Computed values

We ran optB86b-vdW on a bilayer of α-In2Se3 (fourfold side up) on α-In2Se3 (fourfold side down) in AbBcA AcBbA stacking (under +4% biaxial strain, stacking listed bottom to top, anions in uppercase) (remark: not checked against measurements; rough, as the gap is nearly or fully closed; sensitive to the choice of valence shells) and found that its energy measured from that of the AbBcA BaCcB stacking sequence is 144.16 meV per unit cell and its d_int (distance between the layers' facing atomic planes) is 3.791 Å.